[PBEsol] Li4AgCl5 (R3m, No. 160): electron effective mass = 0.69 electron masses
[LDA] Bi2AlGaO6 (Cm): electron effective mass = 0.36 electron masses
[HSE06] InRhF6 (R-3): electron effective mass = 1.31 electron masses
[MVS] Zr3GeO8 (P-43m, No. 215): electron effective mass = 2.35 electron masses